Computed values

| Formula | System | Functional | Remark | Relative enthalpy ΔH at 298 K (isolated reactants taken as zero) [kJ/mol] |
|---|---|---|---|---|
| the reactant complex of the gas-phase reaction MoOF4 + HOSiH2OSiH2OH → Mo(OSiH2OSiH2OH)(OH)F4 | singlet; second reactant: a molecular model of a pair of neighbouring silanols; surface modeled: silica | PW6B95-D3(BJ)//ωB97X-D3(BJ) | not checked against measurements | -76.9 |
| an intermediate of the gas-phase ligand exchange MoO2Br2 + BH3 → MoH(O)2Br + BH2Br | singlet, with both the old and the new bonds | ωB97M-V//ωB97X-D3(BJ) | not checked against measurements | -45.3 |